r2SCAN predicts that PdPtGe [P3m1] has a ΔE_f of -0.4 eV atom⁻¹. PET-MAD-S 1.6 (machine-learned potential) gives Pd4Cu5 [Immm] a ΔE_f of -0.1 eV atom⁻¹. HSE06 predicts that Mg2CoSn [P6_3/mmc] (remark: doubtful: it includes the strain energy of another functional's geometry) has a ΔE_f of 0.0 eV atom⁻¹. LDA gives CoNiAgAl3 [I4/mmm] a ΔE_f of -0.5 eV atom⁻¹. rVV10 predicts that HfZrS2Se2 [Cm] has a ΔE_f of -1.5 eV atom⁻¹. r2SCAN predicts that CrCo2 [Cmcm] has a ΔE_f of 0.3 eV atom⁻¹. rVV10 gives Pt2STe3 [C2/m] a ΔE_f of -0.3 eV atom⁻¹. SG4 predicts that Ag8Ga [I4/mmm] (remark: doubtful: it includes the strain energy of another functional's geometry) has a ΔE_f of 0.0 eV atom⁻¹.